Computed values

Within HISS, oxygen interstitial near the heterointerface of an amorphous ZrO₂ film on amorphous Al₂O₃ (0.2 Å into the amorphous Al2O3 from interface 2, bonded to 1 Al + 1 O + 2 Zr at charge 0, bonded to 1 Al + 2 Zr at charge -2) (remark: one site in one model; not converged with the cell's size; the same calculation in HSE06 missed its lab check) is found to have a transition level above valence band of amorphous ZrO2 (0/-2) of 2.61 eV.